Task: estimate the HISS result for ordered Mg0.5Hg0.5S0.5Se0.25Te0.25 [Cm, No. 8].
Answer: enthalpy of mixing ΔH_mix from the Cm end members Hg4S2SeTe and Mg4S2SeTe 10.98 meV atom⁻¹